low-density a-InGaZnO4 (ρ = 5.24 g/cm³), O atom (bonded to 1 In, 1 Ga and 1 Zn; 3.17 Å from the defect) at an O vacancy holding one H (charge +1; as H on metal; the missing O was bonded to 2 In and 2 Zn; nearest metals In at 2.2 Å, Zn at 2.3 Å, Zn at 3.2 Å, In at 3.3 Å and Ga at 3.5 Å); LAK on r2SCAN geometries (remark: such values missed their lab check; a learned potential made the glass; includes a lasting rearrangement of the glass); quadrupole coupling C_Q of ¹⁷O: 5.30 MHz